Calculated properties

AgAuAs2O4 (Pm) / DFT (PBEsol) (remark: doubtful: the cell and its end members may not have kept one structure) / mixing enthalpy with respect to P21/m AuAsO2 and P21/m AgAsO2: -2.926 meV/atom